Simulation summary

Calculations on La on Zr's site next to Ta on Zr's site in monoclinic ZrO2 (P21/c) (charge +1, spin 1/2, about C1 symmetry, nucleus: O with 3 Zr at 2.06 to 2.16 Å, 2.79 Å from the atom with the most spin) with PBEsol on HSE06 geometries (remark: a lower, rearranged state exists; the sign means little, as η is near 1) yield a ¹⁷O quadrupolar coupling constant C<sub>Q</sub> of -0.53 MHz.
With r2SCAN on HSE06 geometries, we obtain for a nearest-neighbor S<sub>O</sub>–Ca<sub>Hf</sub> pair in baddeleyite-type hafnium oxide (charge +1, spin 1/2, on the O site with 3 Hf at a mean 2.08 Å, about C1 symmetry, nucleus: O with 4 Hf at 2.12 to 2.28 Å, 2.82 Å from the atom with the most spin) (remark: this charge is never the stable one) a ¹⁷O quadrupolar coupling constant C<sub>Q</sub> of -0.90 MHz and a net unpaired spin inside the atomic Voronoi polyhedron of 0.013 electrons.
With DD-PBE0 on HSE06 geometries, we obtain for a nearest-neighbor Cu<sub>i</sub>–La<sub>Al</sub> pair in α-alumina (charge +3, spin 1, about C1 symmetry, nucleus: O with 4 Al at 1.90 to 2.13 Å and 1 Cu at 1.92 Å, 1.92 Å from the atom with the most spin) (remark: the sign means little, as η is near 1) a ¹⁷O quadrupolar coupling constant C<sub>Q</sub> of -3.45 MHz.